First-principles data

r²SCAN gives MnS4Sc2 [C2/m] (evaluated at temperature T = 600 K) a cutoff frequency for 50% of the phonon heat transport of 67 1/cm and a cutoff frequency for 90% of the phonon heat transport of 232 1/cm.